Computed values

We ran r2SCAN meta-GGA on diffusive transport of silicon along the Σ3[1-10](111) symmetric tilt GB in rhodium (fcc) (remark: this method missed its lab check) and found that its ΔE for moving the solute from its most stable bulk Rh site to the segregation site (negative = downhill) is -0.07 eV. We ran RPBE on diffusion of Cl along the coincidence interface between Rh(111) and N-terminated TiN(111) (matched at 16:13 surface cells, rotated by 13.9°, TiN strained by -0.4% and -0.4%) (remark: the same calculation in r2SCAN missed its lab check; an idealized interface) and found that its ΔE for moving the solute from its most stable bulk Rh site to the segregation site (negative = downhill) is -1.57 eV.